Simulation summary

BaAuSn (space group Pnma) by r2SCAN (remark: doubtful: it includes the strain energy of another functional's geometry) => energy relative to the P-6m2 structure 28.38 meV/atom